DFT results

r2SCAN run on Zr₂NiAs₂ (P6₃/mmc), (10-14) surface plane, spin polarization neglected finished: surface energy per unit area = 1.39 J m⁻²
PBEsol run on CaTi₂SnO₆ (Amm2), (010) surface plane finished: surface energy per unit area = 0.93 J m⁻²
r2SCAN run on Fe₂CrGe (Fm-3m), (331) surface plane finished: surface energy per unit area = 1.89 J m⁻²
r2SCAN run on La4Ir6O19 (I23), (211) surface (remark: may be polar) finished: surface energy per unit area = 1.40 J m⁻²